DFT results

compound	case	functional	remark	In-Br separation at the saddle point (bond formed in the reaction) [angstrom]	O-H separation at the saddle point (bond formed in the reaction) [angstrom]	interatomic Br-H distance in the activated complex (bond cleaved by the reaction) [angstrom]	interatomic O-In distance in the activated complex (bond cleaved by the reaction) [angstrom]	interatomic O-Ga distance in the activated complex (bond cleaved by the reaction) [angstrom]	lower limit of the imaginary vibrational frequency at the transition state [cm⁻¹]
bare amorphous InGaZnO4	etch step *In + *OH + HBr(g) → *In-Br + H2O(g) (HBr turning OH into H2O, with its Br going to In; once the site has reacted with 1 HBr), 1.16 nm² cell	r2SCAN+rVV10	one patch of a glass that a learned potential made; the reference surface relaxed to a lower form	2.83	1.47	1.54	2.22	1.92	256